Computed values

## K2AlF6 (P-3m1), pressure: 15 GPa
PET-MAD-S 1.6 (machine-learned potential) results
volume: 10.9 Å³ per atom